DFT results

formula; space group; functional; formation energy per atom [eV per atom]
RbKHf6Ti9C12O6; P312; r2SCAN; -1.6
Co2BeSi; Fm-3m; PBEsol; -0.7
CdZnS2; Pmc21; r2SCAN+rVV10; -0.9
V3Se3S; P21/m; r2SCAN; -1.1